DFT results

With r2SCAN meta-GGA, we obtain for a defect pair of Si incorporated on the Y sublattice and N incorporated on the O sublattice in C-type Y2O3 (charge +1, C1 symmetry, atom: the defect's N, with 1 Si, 3 Y and 8 O as neighbours) an Einstein wavenumber ν̃_E in the stiffest direction with the remaining atoms held fixed of 628 cm⁻¹, a single-atom vibrational frequency along the axis of intermediate stiffness with all other atoms frozen of 337 cm⁻¹ and a ν̃_E (softest axis, all other atoms fixed) of 306 cm⁻¹. With optB88-vdW//rev-vdW-DF2, we obtain for the SiHCl3* → SiCl3* + H* elementary reaction on Si-terminated IrSi ((011) facet, axes b < a < c) with an Ir precoverage of 19.1 per nm² (cell cross-section 1.57 nm^2) (remark: the same calculation in rev-vdW-DF2 missed its lab check on clean surfaces' barriers; further bonds break past the saddle) a saddle-point energy with respect to the gaseous reactant of -0.43 eV. Calculations on an O atom (bonded to 2 Ga and 1 Zn; 3.72 Å from the defect) at an O vacancy (charge +2; the missing O was bonded to 3 Ga; nearest metals Ga at 1.8 Å, Ga at 1.8 Å, Ga at 2.3 Å, Zn at 3.3 Å and Zn at 3.4 Å) in amorphous Ga-Zn-O with Ga:Zn = 1:1 with r2SCAN meta-GGA (remark: such values missed their lab check; a learned potential made the glass; includes a lasting rearrangement of the glass) yield a C_Q(¹⁷O) of 4.74 MHz and an EFG asymmetry parameter η of 0.52. Calculations on an O atom (bonded to 2 In and 1 Zn at 1.89 to 2.21 Å) in amorphous In-Zn-O with In:Zn = 2:1 (defect-free, melt-quenched sample 6) with LAK on r²SCAN geometries (remark: such values missed their lab check; a learned potential made the glass) yield a C_Q(¹⁷O) of 4.25 MHz. Calculations on the aqueous equilibrium [Sn(OH)6]²⁻ + C2H5NO2 ⇌ [Sn(C2H4NO2)(OH)5]²⁻ + H2O (ligand, in any protonation state: glycinate) with ωB97M-V/C-PCM//B3LYP-D4 with no outer waters (remark: not checked against measurements, and ωB97M-V/SMD's mean absolute error on binding constants is 9.3 log units) yield a log K value for the reaction at 25 °C of 7.1. Calculations on the reaction Al(N(CH3)2)(EtCp)* → Al(EtCp)* + N(CH3)2* on Al-terminated NiAl(100) with rev-vdW-DF2 yield an Al-N bond length in the transition state (breaking bond) of 3.02 Å, an abs(ν_imag) at the TS, rigid slab of 169 cm⁻¹, a net adsorbate charge at the transition state from Bader analysis of -3.37 e and a ΔE_ZPE‡ for the forward reaction of -0.05 eV. With r2SCAN meta-GGA, we obtain for a Zn atom (bonded to 4 O; 2.54 Å from the defect) at an O vacancy with one H 2.2 Å away (charge -1; as H on metal; the missing O was bonded to 4 Zn; the metals nearest to the vacant site are Zn at 1.6 Å, Zn at 1.6 Å, Zn at 1.9 Å, Zn at 2.3 Å and Zn at 3.4 Å) in amorphous In-Zn-O with In:Zn = 1:5 (remark: such values missed their lab check; a learned potential made the glass; it may ionize in a larger cell; metals trap two of the electrons, and in HSE06 such forms are almost never as stable as charge +1) a ⁶⁷Zn quadrupole coupling constant (C_Q) of 23.8 MHz and an EFG asymmetry parameter η of 0.54. Calculations on Sb on Ga's site in wurtzite GaN in P63mc (charge +1, 1 unpaired electron, no free-carrier scattering, 1e20 defects/cm³) with r²SCAN + T-matrix and Boltzmann transport (remark: this method missed its lab check on dopants that give free carriers; the defect's scattering is probably a little low; leaves out scattering by the defect's spin or reorientation) yield a mean phonon-defect scattering rate τ⁻¹ at a frequency of 1 THz of 15 ns⁻¹, a mean phonon-defect scattering rate τ⁻¹ at a frequency of 1.5 THz of 730 ns⁻¹, a mean phonon-defect scattering rate τ⁻¹ at a frequency of 2 THz of 100 ns⁻¹, a mean phonon-defect scattering rate τ⁻¹ at a frequency of 3 THz of 110 ns⁻¹, a mean phonon-defect scattering rate τ⁻¹ at a frequency of 4 THz of 54 ns⁻¹ and a mean phonon-defect scattering rate τ⁻¹ at a frequency of 6 THz of 46 ns⁻¹. Calculations on the reaction O-H* + AlMe2(OiPr) → O-AlMe(OiPr)* + CH4 (first ligand exchange) on wurtzite ZnO(10-10) with a hydroxylated surface: terminal OH 3.0 nm⁻², bridging OH 3.0 nm⁻², H2O 3.0 nm⁻² (periodic surface cell, 1.34 nm²) with transition-state theory on r²SCAN+rVV10 (remark: this method missed its lab check on barriers) yield a log10(k/s⁻¹) from the adsorbed state at 100 °C of 3.3, a log10(k/s⁻¹) from the adsorbed state at 200 °C of 5.3, a log10(k/s⁻¹) from the adsorbed state at 300 °C of 6.6 and a log10(k/s⁻¹) from the adsorbed state at 400 °C of 7.5. With DFT-LDA, we obtain for (La, W) co-doped monoclinic ZrO2 (P21/c) with 12.5% La and 6.25% W on the cation sites (fully relaxed, single Zr26La4W2O64 SQS) (remark: not checked against measurements; the monoclinic phase is strongly distorted) a relative energy with respect to the ferroelectric Pca2_1 phase of -18.4 meV per formula unit. Calculations on a surface W atom (bonded to 10 W, and to C and Ni of the adsorbate; level with the adsorbate-free surface's top heavy atom; one of 2 alike) beside the adsorbed product of the step Ni(CO)4 → Ni(CO)3* + CO* on bare W(110) surface (adsorbate coverage of 0.88 per nm²) with RPBE ΔSCF on r²SCAN+rVV10 geometries (remark: its lab check passed, but had no case like this; the product may have lower forms) yield a W 4f7/2 binding energy (referenced to the Fermi level, calibrated to one measured line) of 31.16 eV and a W 4f7/2 relative binding energy (substrate line set to zero) of -0.23 eV. With BEEF-vdW on rev-vdW-DF2 geometries, we obtain for an ordered monolayer of the amine C10H6F17N (R-NH2 → RNH2*, R = 1H,1H,2H,2H-perfluorodecyl) on clean rhenium (0001) surface (grafting density 3.05 molecules/nm², 1 per simulation cell) (remark: not checked against measurements) a reaction energy per molecule relative to the uncoated surface and gas-phase molecules (negative = favorable) of -1.37 eV and a work function of the bare surface of 5.23 eV. Calculations on one impact of a neutral 5 eV Cl atom on NH2- and NH-containing a-Si3N4 in a rearranged atomic configuration (incident along the normal, aimed at a point 0.1 Å from the highest Si atom, on a line that passes 0.60 Å from H 0.7 Å above the top and 0.66 Å from N at the top, slab at 0 K, at the moment of the greatest force on the projectile) with RPBE on r²SCAN geometries (remark: not checked against measurements; one trajectory, not a mean; a learned potential made the glass) yield a potential energy relative to the slab at rest and the projectile at infinity of 3.56 eV. Calculations on solid Mn(hmds)2(thf)2 (P21/c phase, molecular solid, 4 formula units in each primitive cell) with rev-vdW-DF2 yield a density ρ of 1.160 g/cm^3 and a length of the crystallographic unique axis of 12.048 Å. With r²SCAN+rVV10, we obtain for La,Sc-codoped t-ZrO2 (P42/nmc) with 6.25% La and 6.25% Sc on the cation sublattice and 3.12% of O sites vacant for charge compensation (fully relaxed, single Zr28La2Sc2O62 SQS) (remark: this method missed its lab check; a more distorted form of the stress-free polar phase is lower; the tetragonal cell is distorted, and is tetragonal only on average) a relative energy with respect to the ferroelectric Pca2_1 phase of -27.2 meV per formula unit. With r2SCAN meta-GGA, we obtain for interstitial H in a non-crystalline In-Ga-Zn mixed oxide (In:Ga:Zn = 1:3:6 by moles of metal) (EF at the CBM, referenced to ½H2) (remark: a learned potential made the glass; the activation energy is too high, to judge by measurements) a standard deviation over samples of the lowest formation energy plus long-range migration barrier, charge +1 of 0.07 eV.